Calculated properties

When Rb6I5 (C2/m) is calculated with r2SCAN+rVV10, the energy above hull is 30 meV/atom, the cohesive energy is 2.64 eV/atom, the density is 3.28 g/cm³ and the formation energy with spin-orbit coupling is -1.512 eV/atom. We ran DFT-r2SCAN on Li2IrO3 (P-1) and found that its energy above hull is 0.0 meV/atom, its cohesive energy is 4.69 eV/atom, its density is 7.91 g/cm³ and its formation energy with spin-orbit coupling is -1.572 eV/atom. When Ca5NbN4F2 (Amm2) is calculated with DFT-r2SCAN, the energy above hull is 83 meV/atom and the cohesive energy is 5.06 eV/atom. We ran DFT-r2SCAN on AgNi3La2As4 (P-4m2) and found that its energy above hull is 55 meV/atom. When GaIn (C2/m) is calculated with DFT-r2SCAN, the energy above hull is 73 meV/atom. We ran DFT-r2SCAN on Ca8P2N3 (C2/m) and found that its energy above hull is 104 meV/atom and its cohesive energy is 3.97 eV/atom. We ran DFT-r2SCAN on ScHfAu2Ga2 (P-6m2) and found that its energy above hull is 20 meV/atom. When SnGa2In9 (P4/mmm) is calculated with DFT-r2SCAN, the energy above hull is 75 meV/atom. When La2Ni3PtAs4 (P-4m2) is calculated with DFT-r2SCAN, the energy above hull is 38 meV/atom. We ran DFT-r2SCAN on NpPa3K4N8 (R-3m) and found that its energy above hull is 21 meV/atom. We ran DFT-r2SCAN on zinc tetraphosphide (ZnP4) (P21/c) and found that its energy above hull is 57 meV/atom. When C12H6KN4O2S (P21/m) is calculated with r2SCAN+rVV10, the energy above hull is 251 meV/atom and the cohesive energy is 5.37 eV/atom.